Simulation summary

Task: estimate the r²SCAN result for La2Au4Zn3Ge (space group P-4m2, #115).
Answer: ħω_p (intraband, unscreened) 3.91 eV, smallest principal Drude plasma energy ħω_p 2.11 eV, lowest plasmon excitation energy 11.71 eV, localized surface plasmon resonance quality factor −ε_1/ε_2 at 633 nm 0.43, solar-weighted absorptance of an optically thick sample 34 % and visible transmittance T_vis at a film thickness of 10 nm 28 %

Q: What does r²SCAN give for MnFePt4Ga2 (space group P4/mmm)?
A: The net spin moment is 0.98 μB per atom.

Task: estimate the r²SCAN result for Ni3TiTe4 (space group P-43m, #215).
Answer: average volume per atom 23.4 Å3/atom

Task: estimate the r²SCAN result for Nb2Rh3Pt (space group Cmmm, #65).
Answer: average Bader charge of Nb 1.36 e, average Bader charge of Rh -0.63 e and average Bader charge of Pt -0.84 e

Q: What does r²SCAN give for Sc4Rh7P6 (space group Im-3m, #229)?
A: The Sc 3d projected DOS at the Fermi level (states/eV per Sc atom) is 0.35, the Rh 4d projected DOS at the Fermi level (states/eV per Rh atom) is 0.50 and the P 3p projected DOS at the Fermi level (states/eV per P atom) is 0.23.

Q: What does r²SCAN give for TlAcO3 (space group P21/m)?
A: The first-order pressure coefficient of the electronic gap is 17.6 meV/GPa, the theoretical ∂E_g/∂(ln V) is -1.53 eV, the theoretical a_V (lowest direct gap) is -1.63 eV and the K is 87.0 GPa.

Q: What does r²SCAN give for Co2B (space group Pnma)?
A: The Co 3d projected DOS at the Fermi level (states/eV per Co atom) is 1.08 and the B 2p projected DOS at the Fermi level (states/eV per B atom) is 0.19.

Q: What does r²SCAN give for SnNbO4 (space group Cm, #8)?
A: The energy separation ΔE to the next valence band is 1.84 eV.

Task: estimate the r²SCAN result for Mg4HfNb3N8 (space group R-3m).
Answer: real part of the dielectric function at 633 nm 3.3 and imaginary relative permittivity (2nk) at 633 nm 0.48

Task: estimate the r²SCAN result for Zr6NiPb2 (space group P-62m, #189).
Answer: interband ε_2 at 0.5 eV 51, interband ε_2 at 0.75 eV 32, interband ε_2 at 1 eV 22, interband ε_2 at 1.25 eV 28, interband ε_2 at 1.5 eV 25 and interband ε_2 at 2 eV 18

Q: What does r²SCAN give for Am2ON (space group R-3m, #166)?
A: The magnetization is 2.37 T and the P(E_F) is 97 %.

Task: estimate the r²SCAN result for the 155Gd Mössbauer resonance in LiGdAu2 (space group P63/mmc, #194).
Answer: Gd isomer shift relative to the SmPd3 source 0.31 mm/s, electric quadrupole interaction parameter eQV_zz for gadolinium -4.20 mm/s, EFG tensor eigenvalue V_zz for Gd -9.54 ×10²¹ V/m² and η of the EFG at Gd 0.03

Q: What does r2SCAN+rVV10 give for La3CrSe6 (space group Pnnm)?
A: The m_e*[001] is 0.37 mₑ, the electron effective mass along b is 0.64 mₑ and the conduction-band effective mass along a is 0.71 mₑ.

Task: estimate the r2SCAN+rVV10 result for Ba7BiS5 (space group Cmcm).
Answer: Ba 5d projected DOS at the Fermi level (states/eV per Ba atom) 0.29, Bi 6s projected DOS at the Fermi level (states/eV per Bi atom) 0.005, Bi 6p projected DOS at the Fermi level (states/eV per Bi atom) 0.055 and S 3p projected DOS at the Fermi level (states/eV per S atom) 0.012

Task: estimate the r2SCAN+U result for Ni2CrO2(BO3) (space group Pbam).
Answer: electron effective mass m* 5.20 mₑ

Task: estimate the r²SCAN result for Sc5SnSe4 (space group I4/m, #87).
Answer: plasma frequency ω_p 4.06 eV, Fermi velocity v_F (rms) 5.22 ×10⁵ m/s, product of resistivity and mean free path 16.6 ×10⁻¹⁶ Ω m², smallest principal plasma frequency 3.85 eV, largest intraband plasma frequency 4.46 eV and resistivity–mean free path product along the best axis 13.8 ×10⁻¹⁶ Ω m²

Q: What does r²SCAN give for BaMg2Zn4Al (space group R-3m, #166)?
A: The density of states at the Fermi energy is 0.42 per eV per atom.

Task: estimate the r²SCAN result for La2RuGa (space group P21/m).
Answer: density of states at the Fermi energy 0.78 per eV per atom

Q: What does r2SCAN+rVV10 give for KGaSb (space group Pmmn, #59)?
A: The electronic density of states N(E_F) with SO coupling is 0.19 per eV per atom.

Task: estimate the r²SCAN result for KAlTiO4 (space group P31c, #159).
Answer: energy separation ΔE to the next valence band 0.00 eV

Q: What does r²SCAN give for Mg2Pd4Ag3 (space group C2/m, #12)?
A: The interband ε_2 at 3 eV is 8.5 and the interband ε_2 at 5 eV is 4.2.

Q: What does HSE06 give for Rb2AuH3 (space group C2/c, #15)?
A: The theoretical smallest direct gap is 1.87 eV, the theoretical SOC-corrected band gap is 1.80 eV and the theoretical min. direct gap (incl. SOC) is 1.84 eV.

Q: What does r²SCAN give for Nb5Ir7 (space group Pmm2)?
A: The electronic density of states N(E_F) with SO coupling is 0.87 per eV per atom and the SOC-corrected cohesive energy is 6.90 eV/atom.

Task: estimate the r²SCAN result for MgIr (space group Cmmm).
Answer: reflectivity (450 nm) 52 %, reflectivity (550 nm) 55 %, reflectivity (633 nm) 59 % and reflectivity (650 nm) 59 %